According to r2SCAN, L12 ScAl3 (face: (1 1 0)) has a (110) surface energy (lowest-energy termination) of 1.45 J/m^2 and a WF of the (110) termination with the lowest surface energy of 4.12 eV.
At the r2SCAN level, Sc2ZrOs2Cd [P4/mmm] (face: (1 1 0)) shows a (110) surface energy (lowest-energy termination) of 1.42 J/m^2.
According to r2SCAN+rVV10, B6P [R-3m] (face: (1 1 0)) has a (110) surface energy (lowest-energy termination) of 3.26 J/m^2.
At the r2SCAN+rVV10 level, TaSe4 [P4/mcc, No. 124] (face: (1 1 0)) shows a (110) surface energy (lowest-energy termination) of 0.23 J/m^2.